{"compound": "CsCl-type iron monosilicide", "method": "r²SCAN", "ε″ (interband, 0.5 eV)": 28, "ε″ (interband, 0.75 eV)": 23, "ε″ (interband, 1 eV)": 18, "ε″ (interband, 1.25 eV)": 15, "ε″ (interband, 1.5 eV)": 14, "ε″ (interband, 2 eV)": 16}
{"compound": "GaIn2Y", "space_group": "P4/mmm", "method": "r²SCAN", "ε″ (interband, 0.5 eV)": 37, "ε″ (interband, 0.75 eV)": 22, "ε″ (interband, 1 eV)": 38, "ε″ (interband, 1.25 eV)": 37, "ε″ (interband, 1.5 eV)": 37, "ε″ (interband, 2 eV)": 29}
{"compound": "CaPt6Al12", "space_group": "R-3m", "method": "r²SCAN", "ε″ (interband, 3 eV)": 20, "ε″ (interband, 5 eV)": 7.2}
{"compound": "Zn2Pd4MgY", "space_group": "R-3m", "method": "r²SCAN", "ε″ (interband, 0.5 eV)": 55, "ε″ (interband, 0.75 eV)": 38, "ε″ (interband, 1 eV)": 31, "ε″ (interband, 1.25 eV)": 19, "ε″ (interband, 1.5 eV)": 14, "ε″ (interband, 2 eV)": 9.3}
{"compound": "Al3Pd2IrSc3", "space_group": "P-62m", "method": "r²SCAN", "ε″ (interband, 0.5 eV)": 107, "ε″ (interband, 0.75 eV)": 59, "ε″ (interband, 1 eV)": 37, "ε″ (interband, 1.25 eV)": 21, "ε″ (interband, 1.5 eV)": 15, "ε″ (interband, 2 eV)": 18}
{"compound": "Al2Ni9Mn", "space_group": "P4/mmm", "method": "r²SCAN", "ε″ (interband, 0.5 eV)": 62, "ε″ (interband, 0.75 eV)": 55, "ε″ (interband, 1 eV)": 44, "ε″ (interband, 1.25 eV)": 33, "ε″ (interband, 1.5 eV)": 33, "ε″ (interband, 2 eV)": 28}
{"compound": "AlNi8Sc3", "space_group": "R3m", "method": "r²SCAN", "ε″ (interband, 3 eV)": 13, "ε″ (interband, 5 eV)": 8.6}
{"compound": "CoCrMo", "space_group": "Imma", "method": "r²SCAN", "ε″ (interband, 0.5 eV)": 103, "ε″ (interband, 0.75 eV)": 77, "ε″ (interband, 1 eV)": 59, "ε″ (interband, 1.25 eV)": 52, "ε″ (interband, 1.5 eV)": 52, "ε″ (interband, 2 eV)": 38}
{"compound": "GaZn3Mg3", "space_group": "C2/m", "method": "r²SCAN", "ε″ (interband, 0.5 eV)": 115, "ε″ (interband, 0.75 eV)": 53, "ε″ (interband, 1 eV)": 36, "ε″ (interband, 1.25 eV)": 36, "ε″ (interband, 1.5 eV)": 42, "ε″ (interband, 2 eV)": 33}
{"compound": "CoFeV6", "space_group": "Pm-3", "method": "r²SCAN", "ε″ (interband, 3 eV)": 18, "ε″ (interband, 5 eV)": 11}
{"compound": "In2MgBa", "space_group": "R-3m", "method": "r²SCAN", "ε″ (interband, 3 eV)": 10, "ε″ (interband, 5 eV)": 3.6}
{"compound": "PtZrLa", "space_group": "P4/nmm", "method": "r²SCAN", "ε″ (interband, 0.5 eV)": 24, "ε″ (interband, 0.75 eV)": 15, "ε″ (interband, 1 eV)": 16, "ε″ (interband, 1.25 eV)": 22, "ε″ (interband, 1.5 eV)": 23, "ε″ (interband, 2 eV)": 19}
{"compound": "PdIrGe2", "space_group": "Pmc21", "method": "r²SCAN", "ε″ (interband, 3 eV)": 16, "ε″ (interband, 5 eV)": 11}
{"compound": "CaZn3Si2", "space_group": "C2/m", "method": "r²SCAN", "ε″ (interband, 0.5 eV)": 35, "ε″ (interband, 0.75 eV)": 30, "ε″ (interband, 1 eV)": 23, "ε″ (interband, 1.25 eV)": 24, "ε″ (interband, 1.5 eV)": 23, "ε″ (interband, 2 eV)": 26}
{"compound": "AlAu", "space_group": "Pnma", "method": "r²SCAN", "ε″ (interband, 0.5 eV)": 25, "ε″ (interband, 0.75 eV)": 17, "ε″ (interband, 1 eV)": 18, "ε″ (interband, 1.25 eV)": 24, "ε″ (interband, 1.5 eV)": 29, "ε″ (interband, 2 eV)": 23}
{"compound": "Zn3Hf", "space_group": "P63/mmc", "method": "r²SCAN", "ε″ (interband, 0.5 eV)": 33, "ε″ (interband, 0.75 eV)": 30, "ε″ (interband, 1 eV)": 35, "ε″ (interband, 1.25 eV)": 32, "ε″ (interband, 1.5 eV)": 24, "ε″ (interband, 2 eV)": 19}
{"compound": "Ga3ZnAg", "space_group": "Cmcm", "method": "r²SCAN", "ε″ (interband, 0.5 eV)": 104, "ε″ (interband, 0.75 eV)": 96, "ε″ (interband, 1 eV)": 69, "ε″ (interband, 1.25 eV)": 53, "ε″ (interband, 1.5 eV)": 49, "ε″ (interband, 2 eV)": 37}
{"compound": "Ga2ZnNb", "space_group": "I-4m2", "method": "r²SCAN", "ε″ (interband, 3 eV)": 18, "ε″ (interband, 5 eV)": 19}
{"compound": "GaCo3Y2", "space_group": "P63/mmc", "method": "r²SCAN", "ε″ (interband, 0.5 eV)": 58, "ε″ (interband, 0.75 eV)": 46, "ε″ (interband, 1 eV)": 43, "ε″ (interband, 1.25 eV)": 35, "ε″ (interband, 1.5 eV)": 29, "ε″ (interband, 2 eV)": 22}
{"compound": "GaCu3La2", "space_group": "Fmmm", "method": "r²SCAN", "ε″ (interband, 0.5 eV)": 106, "ε″ (interband, 0.75 eV)": 65, "ε″ (interband, 1 eV)": 39, "ε″ (interband, 1.25 eV)": 28, "ε″ (interband, 1.5 eV)": 22, "ε″ (interband, 2 eV)": 8.4}
{"compound": "In8SbAs7", "space_group": "F-43m", "method": "r2SCAN+rVV10", "ε″ (interband, 3 eV)": 9.2, "ε″ (interband, 5 eV)": 9.6}
{"compound": "PdRh", "space_group": "P3m1", "method": "r²SCAN", "ε″ (interband, 0.5 eV)": 208, "ε″ (interband, 0.75 eV)": 132, "ε″ (interband, 1 eV)": 71, "ε″ (interband, 1.25 eV)": 50, "ε″ (interband, 1.5 eV)": 38, "ε″ (interband, 2 eV)": 25}
{"compound": "Ir2CoY8", "space_group": "C2/m", "method": "r²SCAN", "ε″ (interband, 3 eV)": 10, "ε″ (interband, 5 eV)": 5.6}
{"compound": "Pt2GeSi", "space_group": "P21/m", "method": "r²SCAN", "ε″ (interband, 3 eV)": 17, "ε″ (interband, 5 eV)": 11}